Calculated properties

[HSE06+D3(BJ)] CoAsO4 in C2/m, -1.2% biaxial strain in the (100) plane: lowest optical phonon frequency at Γ (imaginary shown as negative) = 253.9 1/cm
[GGA-PBEsol] Cu3Sn4 in C2/m, +1.12% shear strain between [100] and [010] (remark: without LO-TO splitting): maximum zone-center phonon frequency (no LO-TO splitting) = 188 1/cm
[PET-OMat-S (machine-learned potential)] SrCa2LaRh in P4/mmm: average volume per atom = 37.1 Å³ per atom
[r²SCAN] CsSrBiBr6 in P312: ΔEf = -1.77 eV atom⁻¹
[AM05] LuZr2N3 in I4/mmm: DOS within ~0.2 eV of EF = 0.259 states/eV per atom
[r²SCAN] Li2HfZnIn2 in I4mm: ΔEf = -0.26 eV atom⁻¹
[MACE-MPA-0 (machine-learned potential)] Ca2Cu2AsSb in P-6m2: lowest optical phonon frequency at Γ (imaginary shown as negative) = 55.21 1/cm
[r²SCAN] VTa2W3 in P4/mmm, on the lattice of TiTa2W3: phonon resistivity ρph perpendicular to c at room temperature = 9.457 μΩ cm, phonon-limited resistivity along the c axis at room temperature = 12.40 μΩ cm, electron-phonon coupling constant λ = 0.539, electronic mean free path ℓ at room temperature = 7.819 nm